Computed values

1. a-HfO2 slab with 6.7 surface OH per nm², reaction [C6H6N]* + ZrCl4 → Cl* + [C6H6N]ZrCl3 at a full inhibitor layer of aniline (bound by aniline + OH* → C6H6N* + H2O; 4.2 per nm²), 1.19 nm² supercell, gas pressure 10 Pa: transition-state theory on HSE06-D3(BJ)//r2SCAN+rVV10 (remark: not checked against measurements; one patch of a glass that a learned potential made; with estimated vibrations) log10 of the forward rate constant from the adsorbed state (s⁻¹) at 250 °C 0.2